PBEsol+SOC predicts that Cu2Ni4Fe (space group C2/m) has a magnetic moment of 0.66 μB per atom.

HSE06 gives Cs4Au2PBi (space group Amm2) a volume per atom of 40.7 Å^3/atom.

LDA predicts that TiCdRb2O4 (space group I-4) (remark: doubtful) has a hole effective mass (harmonic mean over directions) of 3.078 m₀.

MS2 gives Al4ZnAs4Te (space group R3m) an average electron effective mass of 0.35 m₀.

rVV10 predicts that NbSTe (space group Cm) has a theoretical band gap Eg of 0.00 eV.

EAM (force field) predicts that Ag4Pd2Ti (space group C2/m) (remark: doubtful: it relaxed to a cell whose proportions differ from the given one's by over 8%) has a volume per atom of 16.5 Å^3/atom.

EAM (force field) predicts that NiPt2Cu5 (space group Pmmm) (remark: doubtful: it relaxed to a cell whose proportions differ from the given one's by over 8%) has an isotropic shear modulus μ (Hill approximation) of 57.32 GPa, a Hill-averaged Young's modulus of 154.5 GPa, a ν_VRH of 0.348, a polycrystalline longitudinal sound velocity of 4.265 km s⁻¹, a transverse elastic wave velocity in the polycrystal of 2.060 km s⁻¹ and a θD from the mean sound velocity of 302.9 K.

HSE06 predicts that GaCsTe2 (space group Ama2) (sheared by +0.75% between the [100] and [001] axes) has a theoretical smallest valence-to-conduction band gap at the same k-point of 2.337 eV, a hole effective mass (harmonic mean over directions) of 0.827 m₀, an energy relative to the unstrained structure of -0.007 meV/atom and a shear stress of 0.001 GPa.

HSE06 gives ordered LiIn0.5Al0.5S0.5Se1.5 (space group P1) a volume per atom of 23.7 Å^3/atom.

PET-OMAD-S (machine-learned potential) predicts that In3Pd4 (space group R-3) (+2.25% strain along [1-100], no Poisson relaxation) has an energy relative to the unstrained structure of 4.424 meV/atom and a σ_uniaxial (tensile > 0) of 3.565 GPa.

LDA+U predicts that In2MnS2Se2 (space group C2) (UUD spin structure) has a theoretical band gap Eg of 0.93 eV.

rev-vdW-DF2 predicts that ordered Sn0.5Ge0.5SSe (space group Cm) (ε_biax = +2% in the (100) plane) (remark: doubtful: the gap is so narrow that the bands may be inverted) has an average electron effective mass of 0.30 m₀.

PBEsol gives Al2CoPd6 (space group Fmmm) (ε_biax = +1% in the (001) plane) a longest Al bond length in the first coordination shell of 2.972 Å and a relative change in the (001) interplanar spacing of -1.304 %.

WC predicts that HfGe2 (space group Cmcm) (remark: doubtful: it includes the strain energy of another functional's geometry) has a formation energy per atom of -0.55 eV/atom.

PET-OMat-S (machine-learned potential) predicts that Pd3Au4Mn2 (space group C2/m) (remark: not the ground state; without LO-TO splitting) has an ω_max(Γ) of 175 cm^-1.

SevenNet-l3i5 (machine-learned potential) gives Au3Li2Er (space group P4/mmm) (remark: not the ground state) an isotropic shear modulus μ (Hill approximation) of 17.88 GPa, a Hill-averaged Young's modulus of 49.12 GPa, a single-crystal elastic constant C11 of 72.17 GPa, a single-crystal elastic constant C12 of 52.27 GPa, a single-crystal elastic constant C13 of 63.70 GPa and a single-crystal elastic constant C33 of 103.1 GPa.

PBEsol gives Al3NiNb2 (space group R-3m) a volume per atom of 14.6 Å^3/atom.

r2SCAN+D3(BJ) predicts that Pt3SSe5 (space group P31m) (+1% uniaxial strain along [11-20]) has an energy relative to the unstrained structure of 0.869 meV/atom and a σ_uniaxial (tensile > 0) of 1.345 GPa.

LDA predicts that Al2InAs3 (space group Imm2) has an isotropic shear modulus μ (Hill approximation) of 37.38 GPa, a Hill-averaged Young's modulus of 95.03 GPa, a ν_VRH of 0.271, a Vickers hardness HV from an empirical formula of 5.645 GPa and a polycrystalline longitudinal sound velocity of 5.111 km s⁻¹.

MACE-MPA-0 (machine-learned potential) predicts that Cr2VTiN4 (space group P2/m) has a formation energy per atom of -0.92 eV/atom.

r2SCAN predicts that ZrY2O2 (space group I4/mmm) has a compression modulus of 62 GPa.

HSE06+D3(BJ) predicts that Ta4Se3S5 (space group Cm) (Cm order with 58% unlike pairs) (remark: doubtful: it includes the strain energy of another functional's geometry) has a formation energy per atom of -1.09 eV/atom.

M08-SO gives C2H3AuClN (space group P2_1/m) (at p = 1.5 GPa) a theoretical band gap Eg of 6.41 eV.

HSE06+D3(BJ) predicts that ordered In0.5Al0.5Se0.75Te0.25 (space group Pm) (remark: doubtful: it includes the strain energy of another functional's geometry) has a formation energy per atom of -0.60 eV/atom.